formula, space group, theory, no(589 nm), RI at 589 nm (along c)
CsLiMgPo2, I-4m2, r²SCAN+rVV10 shifted to the HSE06 gap, 2.61, 2.63
thorium oxytelluride (ThOTe), "P4/nmm, #129", r²SCAN shifted to the HSE06 gap, 3.51, 2.85